Cd1 Hg1 Mg1 Te3 (#8) / r2SCAN meta-GGA / lattice constant a 15.30 angstrom / b-axis length 4.631 angstrom / c-axis lattice parameter 6.514 angstrom
iron vanadate (FeVO<sub>4</sub>) (#119), Zr-for-vanadium substitution, 1 of 4 replaced / DFT (PBEsol) / lattice constant a 5.872 angstrom / c-axis lattice parameter 8.118 angstrom / average distance from the dopant site to its 4 nearest neighbors 1.943 angstrom / relative change in volume per atom 3.167 %
zinc-blende GaP (F-43m), Bi substituting for P, 1 in 16 / r2SCAN meta-GGA / lattice constant a 5.503 angstrom / average distance from the dopant site to its 4 nearest neighbors 2.618 angstrom / relative change in volume per atom 2.881 %
As3 Ga2 In3 P2 (#8), Ge-for-P substitution (next to 2 Ga and 2 In), 1 of 6 replaced / r2SCAN meta-GGA / lattice constant a 13.74 angstrom / b-axis length 4.129 angstrom / c-axis lattice parameter 10.15 angstrom / average distance from the dopant site to its 4 nearest neighbors 2.525 angstrom / relative change in volume per atom 0.798 %
Cd3 Hg1 Se1 Te3 (#156), As-for-Te substitution (next to 4 Cd), 1 of 12 replaced / r2SCAN meta-GGA / lattice constant a 4.526 angstrom / c-axis lattice parameter 14.94 angstrom / average distance from the dopant site to its 4 nearest neighbors 2.591 angstrom / relative change in volume per atom -1.738 %
Bi2 Sb4 Se3 Te6 (#156), Pb-for-Bi substitution (next to 6 Te), 1 of 6 replaced / r²SCAN+D3(BJ) / lattice constant a 4.221 angstrom / c-axis lattice parameter 30.53 angstrom / average distance from the dopant site to its 6 nearest neighbors 3.200 angstrom / relative change in volume per atom -0.212 %
As3 Ga1 In7 P5 (#156) / r2SCAN meta-GGA / lattice constant a 4.182 angstrom / c-axis lattice parameter 27.53 angstrom
Bi2Te3-type indium(III) telluride (#166), Na-for-In substitution, 1 of 14 replaced / r²SCAN+rVV10 / lattice constant a 4.312 angstrom / average distance from the dopant site to its 6 nearest neighbors 3.147 angstrom
Co1 Ge1 Hf1 (#190) / DFT (PBEsol) / lattice constant a 6.644 angstrom / c-axis lattice parameter 6.899 angstrom
Fe3 Mg2 Sn1 (#166), Pb-for-Mg substitution, 1 of 8 replaced / DFT (PBEsol) / lattice constant a 5.053 angstrom / c-axis lattice parameter 12.70 angstrom / average distance from the dopant site to its 16 nearest neighbors 3.056 angstrom / relative change in volume per atom 1.047 %
Al1 Pd3 (#221) / r2SCAN meta-GGA / lattice constant a 3.874 angstrom / crystal density 9.888 g/cm³ / mean nearest-neighbour distance 2.739 angstrom / average distance between Al and its 12 nearest neighbours 2.739 angstrom
Au2 Ga1 La1 Si1 (#129) / r2SCAN meta-GGA / lattice constant a 4.371 angstrom / c-axis lattice parameter 10.56 angstrom / crystal density 10.38 g/cm³ / mean nearest-neighbour distance 2.682 angstrom / minimum interatomic distance 2.444 angstrom
FrVTe2 (C2/c), Cs substituting for Fr, 12.5% Cs / HSE06 hybrid DFT / lattice constant a 8.566 angstrom / b-axis length 13.87 angstrom / c-axis lattice parameter 6.348 angstrom / average distance from the dopant site to its 8 nearest neighbors 4.101 angstrom / relative change in volume per atom -0.284 %
Co4 Cu1 Ru2 (#156) / r2SCAN meta-GGA / lattice constant a 2.588 angstrom / c-axis lattice parameter 28.69 angstrom
LiBaAs (P-6m2), Rb substituting for Ba, 1 in 8 / r2SCAN meta-GGA / lattice constant a 4.539 angstrom / c-axis lattice parameter 4.609 angstrom / average distance from the dopant site to its 12 nearest neighbors 3.501 angstrom / relative change in volume per atom 0.812 %
Rh7Ni (Fm-3m) / DFT (PBEsol) / lattice constant a 7.506 angstrom
Al5 As2 Sb3 (#8) / r2SCAN meta-GGA / lattice constant a 13.99 angstrom / b-axis length 4.228 angstrom / c-axis lattice parameter 10.36 angstrom
stannite silver zinc tin sulfide, Pb-for-Ag substitution, 1 of 8 replaced / r2SCAN meta-GGA / lattice constant a 5.543 angstrom / c-axis lattice parameter 12.35 angstrom / average distance from the dopant site to its 4 nearest neighbors 2.806 angstrom / relative change in volume per atom 3.464 %
silver tetracyanoborate (AgBC<sub>4</sub>N<sub>4</sub>) (#215), Al-for-C substitution, 1 of 16 replaced / DFT (PBEsol) / lattice constant a 5.656 angstrom / average distance from the dopant site to its nearest neighbor 1.796 angstrom / relative change in volume per atom -1.798 %
As3 Sc8 Si1 Te4 (#166) / r2SCAN meta-GGA / lattice constant a 7.972 angstrom / c-axis lattice parameter 20.03 angstrom
Ge1 Hf4 Sn1 (#124) / r2SCAN meta-GGA / lattice constant a 6.739 angstrom / c-axis lattice parameter 5.452 angstrom
CdZnO2 (P2), Y substituting for Zn (site 2 of 2), 1 in 6 / r2SCAN meta-GGA / lattice constant a 4.978 angstrom / b-axis length 4.928 angstrom / c-axis lattice parameter 7.542 angstrom / average distance from the dopant site to its 4 nearest neighbors 2.141 angstrom / relative change in volume per atom 4.216 %
Al4 C5 Zr2 (#166), Mo-for-Zr substitution, 1 of 6 replaced / r2SCAN meta-GGA / lattice constant a 3.322 angstrom / c-axis lattice parameter 40.91 angstrom / average distance from the dopant site to its 6 nearest neighbors 2.311 angstrom / relative change in volume per atom -1.508 %
Al2 Ga1 N6 Sc3 (#8), O-for-N substitution (next to 3 Al and 1 Sc), with 16.7% oxygen / r2SCAN meta-GGA / lattice constant a 10.98 angstrom / b-axis length 3.391 angstrom / c-axis lattice parameter 7.657 angstrom / average distance from the dopant site to its 4 nearest neighbors 2.012 angstrom / relative change in volume per atom -2.682 %
Al1 Ga3 In1 P5 (#44), As-for-P substitution (site 3 of 5), with 4% arsenic / HSE06 hybrid DFT / lattice constant a 3.927 angstrom / b-axis length 3.926 angstrom / c-axis lattice parameter 27.91 angstrom / average distance from the dopant site to its 4 nearest neighbors 2.510 angstrom / relative change in volume per atom 0.417 %
Pb2SeTe (R3m) / HSE06 hybrid DFT / lattice constant a 4.380 angstrom / c-axis lattice parameter 24.11 angstrom / crystal density 7.724 g/cm³ / mean nearest-neighbour distance 3.013 angstrom / minimum interatomic distance 2.938 angstrom
zinc-blende cadmium sulfide (#216), Ni-for-Cd substitution, 1 of 16 replaced / r2SCAN meta-GGA / lattice constant a 5.842 angstrom / average distance from the dopant site to its 4 nearest neighbors 2.288 angstrom / relative change in volume per atom -2.309 %
S6 Te1 Zn7 (#1) / r2SCAN meta-GGA / lattice constant a 3.891 angstrom / b-axis length 8.655 angstrom / c-axis lattice parameter 9.509 angstrom
Al1 Pd3 Pt4 (#12), Tl-for-Al substitution, 1 of 4 replaced / r2SCAN meta-GGA / lattice constant a 5.565 angstrom / b-axis length 5.564 angstrom / c-axis lattice parameter 8.280 angstrom / average distance from the dopant site to its 12 nearest neighbors 2.815 angstrom / relative change in volume per atom 1.786 %
ScPtAu (I4mm), Ti substituting for Sc, 20% Ti / r2SCAN meta-GGA / lattice constant a 3.453 angstrom / c-axis lattice parameter 8.742 angstrom / average distance from the dopant site to its 10 nearest neighbors 2.798 angstrom / relative change in volume per atom -1.729 %
chalcopyrite copper gallium sulfide (#122), Bi-for-S substitution, 1 of 16 replaced / r2SCAN meta-GGA / lattice constant a 5.371 angstrom / c-axis lattice parameter 10.64 angstrom / average distance from the dopant site to its 4 nearest neighbors 2.612 angstrom / relative change in volume per atom 3.238 %
In2 O6 Ti1 Zn1 (#146), N-for-O substitution (3-fold site), 1 of 24 replaced / r2SCAN meta-GGA / lattice constant a 5.322 angstrom / c-axis lattice parameter 14.21 angstrom / average distance from the dopant site to its nearest neighbor 1.988 angstrom / relative change in volume per atom 0.569 %